DFT results

| Crystal | Space group | System | Method | Result | experiment |
|---|---|---|---|---|---|
| Sn4Cu9Ag3 | No. 6 | +4.5% uniaxial strain parallel to [001] | r2SCAN+D3(BJ) | average DOS within approximately ±0.4 eV of the Fermi level 0.259 states/eV per atom | - |
| wurtzite CdTe | P63mc | - | r²SCAN | conduction-band effective mass 0.09 m_e | CdTe (zincblende, F-43m): electron mass 0.1 m_e |